Computed values

The (010) facet of InBiSe3 (Pnma) (film thickness 4.1 Å) was studied in HSE12s, where its EA equals 4.16 eV.